With HSE, we obtain for interstitial H near the interface of HfO2 on In-terminated InP(001) (0.1 Å into the amorphous HfO2 from interface 2, the lower cation-terminated (001) face of InP against HfO2, bonded to 1 O at charge +1, bonded to 1 O at charge -1) (remark: one site in one model; a metastable level; includes a wider rearrangement of the stack; the H stays a proton, with its electrons on the stack's own atoms; this method missed its lab check) a thermodynamic charge-state transition energy (0/-1) from the valence band top of InP of 1.10 eV, an E$_{CBM}$(InP) − ε(0/-1) of 0.22 eV, a defect level (0/-1) above E$_V$ of a-HfO$_2$ of 2.64 eV and an E$_c$ − E(0/-1), amorphous HfO$_2$ of 2.92 eV.